Simulation summary

When Sc6Au5Ag (Cmmm) is calculated with HSE06 (remark: doubtful: it includes the strain energy of another functional's geometry), the E$_f$ is -0.77 eV per atom.
When a (110)-oriented surface of ScZrPtPd (F$\bar{4}$3m) (9.3-Å-thick slab) is calculated with HSE06 (remark: doubtful: it includes the strain energy of another functional's geometry), the γ$_{surf}$ is 1.28 J/m².